CH₃Cl* → CH₃* + Cl* on Al/Cu-terminated η2-CuAl(001) (axes b < c < a) was studied in harmonic transition-state theory on optB88-vdW//rev-vdW-DF2 (remark: the same calculation in rev-vdW-DF2 missed its lab check on barriers), where its decadic logarithm of the forward rate coefficient in s⁻¹ at 200 °C equals 8.7, its decadic logarithm of the forward rate coefficient in s⁻¹ at 300 °C equals 9.4, its decadic logarithm of the forward rate coefficient in s⁻¹ at 400 °C equals 10.0, its 300 °C reverse rate constant per site at unit coverages, log10(k/s⁻¹) equals -11.2 and its reactive sticking coefficient at 300 °C (log10) equals -1.5.
Within DD-r2SCAN, the tin-lithium pair (Sn(Hf)–Liᵢ) in m-hafnium(IV) oxide (ground-state structure at each charge state q) (remark: not checked against measurements) is found to have a lowest principal value of the elastic dipole tensor for q = +1, E_F = E_VBM (positive = expansive) of -3.3 eV, an elastic dipole tensor, middle principal component, q = +1, E_F at VBM, positive if the defect expands the lattice of 5.1 eV and a largest eigenvalue of the defect force-dipole tensor at charge +1, with the Fermi level at the valence band edge (positive when the defect expands the lattice) of 7.5 eV.
Within LC-ωPBE-D3(BJ)/SMD//B3LYP-D4, the aqueous GeH₂(SiH₃)-SiH₃ + HF reaction (Ge–Si cleavage, SiGe cluster model) (direct reaction in 1 M etchant without forming an adduct, 2 extra explicit solvent waters) (remark: this method missed its lab check; the change with temperature is unreliable; ωB97M-V's barriers for Ge and SiGe are far above those from measured etch rates) is found to have a log₁₀(k_TST/s⁻¹) per bond (80 °C, [etchant] = 1 M) of -17.9.
Within rev-vdW-DF2, CCHCHCHC adsorbed on Al/Ir-terminated IrAl(110) precovered with 15.6 Al per nm² (1.02 nm² cell) (remark: this method missed its lab check on clean surfaces) is found to have a formation energy with CH₄(g) and H₂(g) as reference states of 5.90 eV and a coverage-induced change in adsorption energy from the clean surface (positive if weaker) of 0.23 eV.
Within HSE06 (partly with r2SCAN force constants) + T-matrix, cobalt in an interstitial position in 3C-carborundum in F-43m (charge state -1) (remark: not checked against measurements; the defect's scattering is probably a little low; a charged defect's resonance can depend on the cell's size) is found to have a lowest-lying phonon scattering resonance frequency, phase-shift derived, sharp or broad of 5.7 THz.
Within DFT-HSE06, an O3≡Ge• dangling bond near the GeO₂/Ge(110) interface (2.0 Å from interface 2 on the amorphous GeO₂ side) (remark: one site in one model; this method missed its lab check) is found to have a vertical CTL (-1 → 0) referenced to the Ge VBM of -0.24 eV, a Franck-Condon shift in the final state of the -1 → 0 charge transition of 0.82 eV and a 1D configuration coordinate offset ΔQ, charge states 0/-1 of 3.6 amu^½ Å.
Within r2SCAN molecular dynamics, one impact of a neutral 25 eV Xe atom on Si(100)-(2×1):H with one H per dimer Si atom (normal incidence, b = 1.92 Å and 0.14 Å to Si atoms at 1.2 Å and 2.5 Å below the top respectively, T_s = 0 K, depth counted from the highest atom of the host, positive below) (remark: one trajectory, not a mean) is found to have a distance of the incident particle from the nearest target atom 63.9 fs into the simulation of 2.35 Å, a distance of the incident particle from the nearest target atom 68.3 fs into the simulation of 2.23 Å, a distance of the incident particle from the nearest target atom 162.4 fs into the simulation of 3.21 Å, a distance of the incident particle from the nearest target atom 279 fs into the simulation of 2.77 Å, a distance of the incident particle from the nearest target atom 404.4 fs into the simulation of 3.10 Å and a distance of the incident particle from the nearest target atom 571.6 fs into the simulation of 3.11 Å.
An N atom (in N2; bonded to N, and to Pt of the surface) of reacted N2O (split into N2 (on Pt) and O (on Pt)) on clean Pt(111) (surface coverage 0.94 nm⁻²) was studied in PBEsol ΔSCF on r2SCAN+rVV10 geometries (remark: not checked against measurements; other products may be lower), where its N 1s XPS BE shift (ref. N bonded to N in N₂O gas, adsorbate-free surface WF added) equals -1.91 eV.